Calculated properties

[DFT-HSE06] Cr3W(PO4)6 (P1): calculated least direct gap = 2.06 eV, calculated band gap with spin-orbit coupling = 2.06 eV
[DFT-HSE06] ordered Ba₄.₅Ca₁.₅La₂Fe₄O₁₅ (P1, #1): calculated least direct gap = 3.94 eV